r2SCAN on r2SCAN+rVV10 geometries predicts that a freestanding ZrO2 membrane with (111) faces and 6 cation layers, derived from the polar oIII polymorph (Pca2_1) (polar axis c, with 1 × (OH⁻ added on the positive face and H⁺ added on the negative face), doped with 2 La for Zr and 1 O vacancy per 46 Å² cell, dopants in the outermost cation layer at the polarization's positive face) (remark: the same calculation in r2SCAN+rVV10 missed its lab check; the doped film is only metastable with the dopants in the middle) has a segregation energy from the film's middle (negative if favorable) of -1.382 eV per La.
one-shot HSE06 on r2SCAN+rVV10 orbitals and geometries predicts that a free-standing (010) film of 6 cation layers cut from polar orthorhombic (Pca21) Hf0.5Zr0.5O2 (polar axis c, Hf and Zr in alternate planes, 2×1 cell, bare, doped with 1 La for Hf and 1 interstitial H per 53 Å² cell, dopants in the second cation layer) (remark: the same calculation in r2SCAN+rVV10 missed its lab check; the doped film is only metastable with the dopants in the middle; includes a lasting rearrangement of the host with the dopants in the middle) has a segregation energy from the film's middle (negative if favorable) of -0.628 eV per La.